DFT results

We ran ωB97X-D3(BJ) on the precursor complex in the gas-phase ligand metathesis of TaH(CH3)3Cl with BH3 giving TaH2(CH3)3 and BH2Cl (S = 0) and found that its Mayer bond order of the extra hydrogen–boron bond connecting the two reactant fragments is 0.66 and its sum of Hirshfeld atomic charges Σq over the fragment from reactant 1 is 0.12 e.